Computed values

| Compound | Symmetry | Functional | Result |
|---|---|---|---|
| SrWMnP2 | I-4m2 | r²SCAN | density of states at the Fermi level with spin-orbit coupling 0.55 per eV per atom |
| Co2Pt3Zn | P4/mmm, No. 123 | r²SCAN | density of states at the Fermi level with spin-orbit coupling 0.57 per eV per atom; binding energy per atom relative to free atoms (SOC included) 4.63 eV/atom |
| TiTeSe | C2/m | r2SCAN+rVV10 | density of states at the Fermi level with spin-orbit coupling 0.27 per eV per atom |
| La3ZnSn2 | Pnma, No. 62 | r²SCAN | density of states at the Fermi level with spin-orbit coupling 0.39 per eV per atom |
| Sc6SiTe3Se2 | C2/m, No. 12 | r²SCAN | density of states at the Fermi level with spin-orbit coupling 0.52 per eV per atom |
| La2Rh4SnP3 | P-4m2 | r²SCAN | density of states at the Fermi level with spin-orbit coupling 0.68 per eV per atom |
| Sc2BiTe | R-3m, No. 166 | r2SCAN+rVV10 | density of states at the Fermi level with spin-orbit coupling 0.55 per eV per atom |
| NbWFe4 | P-3m1 | r²SCAN | density of states at the Fermi level with spin-orbit coupling 0.80 per eV per atom; binding energy per atom relative to free atoms (SOC included) 5.34 eV/atom |
| Ti2CoIr | Fm-3m, No. 225 | r²SCAN | density of states at the Fermi level with spin-orbit coupling 0.58 per eV per atom; binding energy per atom relative to free atoms (SOC included) 5.81 eV/atom |
| CaAu2Ga3 | C2/m | r²SCAN | density of states at the Fermi level with spin-orbit coupling 0.34 per eV per atom |
| TaNiPt | Ama2 | r²SCAN | density of states at the Fermi level with spin-orbit coupling 0.39 per eV per atom; binding energy per atom relative to free atoms (SOC included) 6.33 eV/atom |
| HfMn | Pm-3m, No. 221 | r²SCAN | density of states at the Fermi level with spin-orbit coupling 1.40 per eV per atom; binding energy per atom relative to free atoms (SOC included) 4.64 eV/atom |
| AgCrTe4 | P2/m, No. 10 | r2SCAN+rVV10 | density of states at the Fermi level with spin-orbit coupling 0.33 per eV per atom |
| HgGeSe | C2/m, No. 12 | r2SCAN+rVV10 | density of states at the Fermi level with spin-orbit coupling 0.11 per eV per atom |
| BaAu2Bi2 | P21/m, No. 11 | r2SCAN+rVV10 | density of states at the Fermi level with spin-orbit coupling 0.31 per eV per atom |
| Ba2Pt4In3 | Cmce, No. 64 | r²SCAN | density of states at the Fermi level with spin-orbit coupling 0.42 per eV per atom |